Computed values

Q: What does N12 give for Ni₂PdGe (No. 123) (remark: without LO-TO splitting)?
A: The highest zone-center phonon is 264 cm⁻¹.

Task: estimate the rigid-ion Morse (force field) result for ordered Ba₀.₂₅Sr₀.₇₅O (No. 194).
Answer: energy of mixing from BaO and SrO in the P63/mmc structure 29.56 meV/atom

Task: estimate the PET-OMAD-S (machine-learned potential) result for ordered Cd₀.₂Hg₀.₆Zn₀.₂Te (No. 160).
Answer: volume 33 Å³ per atom

Task: estimate the PBEsol+DMFT result for InVO₄-III.
Answer: largest lasting moment of a d shell in the paramagnet 0.027 μB and largest instantaneous moment of a d shell 1.478 μB